HfSnS4 [C2/m]; rSCAN (remark: doubtful: it includes the strain energy of another functional's geometry); ΔEf -1.1 eV/atom
Ga3PAsSb [P3m1, No. 156], (11-20) slab, thickness t = 4.1 Å; LDA; ionisation energy 5.4 eV
ZrNbN2 [P-6m2, No. 187], (11-20) slab, thickness t = 4.6 Å; PBE; vacuum work function 3.7 eV
MoPt2-type VPt2 [Immm], (001) surface, 12.6 Å film; r2SCAN; vacuum work function 5.2 eV
SnPt2S2Te3Se, freestanding sheet; PBEsol (remark: doubtful); electron affinity (EA) 4.2 eV
Nb2MoCN2 [P-6m2, No. 187]; PBE; lowest Γ-point phonon frequency excluding acoustic modes (imaginary reported as negative) 155.3 1/cm
MgSn3Se4 [Pm-3m, No. 221]; LDA; density of states within about 0.4 eV of the Fermi energy 0.089 states/eV per atom
HfMoS4 [Pm, No. 6], freestanding sheet, layer count 2; LDA; vacuum work function 6.4 eV
IrPdGe [P4/nmm, No. 129], (100) slab, thickness t = 7.8 Å; r2SCAN (remark: doubtful: it includes the strain energy of another functional's geometry); E_surf 1.5 J/m2
B2 nickel monoaluminide [Pm-3m, No. 221], Co substituting for Ni, 1/16 substitution; PET-OMat-S (machine-learned potential); substitutional energy 0.2 eV
MgHfB4 [Pmmm], Cd substituting for Mg, 1 in 4; r²SCAN+rVV10 (remark: doubtful: it includes the strain energy of another functional's geometry); substitutional energy 2.5 eV
GaAl3AsSb3 [R3m, No. 160], (11-20) slab, thickness t = 10.8 Å; r²SCAN+rVV10; electron affinity (EA) 4.3 eV
YScGaN3 [P3m1, No. 156], Ge substituting for N (next to 3 Ga and 3 Sc), 1/12 substitution; HSE06 (remark: doubtful); total magnetization of the cell 0.001 Bohr magnetons; maximum spin magnetic moment on a single atom 0.000 Bohr magnetons
MoP, (10-10) film, about 8 Å thick, with C for the outermost P; PBE; density of states within about 0.2 eV of the Fermi energy 0.609 states/eV per atom
PtCuAl3 [P3m1, No. 156]; PBE; length of lattice vector a 4.238 Å; cell parameter along the c axis 5.075 Å; D_calc 7.143 g/cm3; average nearest-neighbor distance 2.493 Å; min. internuclear distance 2.458 Å
Pb4SnSe3Te2 [R3m, No. 160]; r²SCAN+rVV10 (remark: doubtful); harmonic mean of the directional hole effective masses 0.125 mₑ
ordered W0.75Mo0.25Si2 [Cmmm, No. 65]; LDA (remark: doubtful: it includes the strain energy of another functional's geometry); ΔEf -0.5 eV/atom
Sn2Ge3S2Te3 [Cm, No. 8], (010) slab, thickness t = 8.3 Å; PBEsol; electron affinity (EA) 4.0 eV
InGaBAs3 [P3m1, No. 156], (11-20) slab, thickness t = 3.9 Å; LDA; ionisation energy 5.4 eV
Cd8Se3STe4 [P3m1]; HSE06; theoretical bandgap energy 1.1 eV
TiZr2N3 [P-3m1, No. 164]; PBE; length of lattice vector a 3.180 Å; cell parameter along the c axis 7.747 Å; D_calc 6.665 g/cm3; average nearest-neighbor distance 2.229 Å; min. internuclear distance 2.184 Å
ordered Ga0.2Al0.8P [Imm2, No. 44], (100) slab, thickness t = 5.8 Å; HSE06@PBE; electron affinity (EA) 4.9 eV
Mg2CdZn2O5 [Cm, No. 8]; r2SCAN; length of lattice vector a 10.92 Å; b-axis length 3.288 Å; cell parameter along the c axis 8.108 Å; conventional-cell β 119.9 deg
ordered Ta0.5Nb0.5N [Imm2, No. 44]; MACE-MPA-0 (machine-learned potential); Hill shear modulus 172.7 GPa; modulus of elasticity (Hill average) 453.8 GPa